DFT results

| compound | system | method | remark | ²⁹Si principal hyperfine coupling constant (smallest in magnitude) [MHz] | intermediate-magnitude principal value of the ²⁹Si hyperfine tensor [MHz] | ²⁹Si HF tensor principal value A_ii (largest in magnitude) [MHz] |
|---|---|---|---|---|---|---|
| diamond cubic silicon | boron–gold defect pair (B(Si)–Au(Si)), charge 0, spin 1, about C1 symmetry, nucleus: Si with 4 Si at 2.35 to 2.36 Å, 6.81 Å from the atom with the most spin | HSE06 | the ground state is unsure; the isotropic part lacks core polarization | -7.55 | -7.85 | -13.9 |